First-principles data

When P63/mmc AgCoO2(10-10) on F-43m InP(110) is calculated with r2SCAN+rVV10 with HSE06 band edges, the ΔE<sub>v</sub> (AgCoO<sub>2</sub> relative to InP) is -0.689 eV and the ΔE<sub>c</sub> (AgCoO<sub>2</sub> relative to InP) is 0.724 eV. When the MgCu<sub>2</sub>(111) (Fd-3m)/Ti(0001) (P6<sub>3</sub>/mmc) interface is calculated with r2SCAN+rVV10, the interfacial work of separation is 4.02 J/m^2, the minimum distance across the interface d<sub>min</sub> is 2.60 angstrom and the CPD is -0.209 eV. When Cr(110)/Y<sub>2</sub>O<sub>3</sub>(110) is calculated with r2SCAN+rVV10, the vertical distance across the interface is 1.49 angstrom. We ran r2SCAN+rVV10 with HSE06 band edges on the CuAl<sub>2</sub>(110) (I4/mcm)/LaSeF(10-10) (P6<sub>3</sub>/mmc) contact, lattice match 2 (remark: this method failed a lab check: a barrier's change between two metals on one substrate) and found that its n-type barrier height is 0.413 eV and its p-type barrier height is 2.03 eV.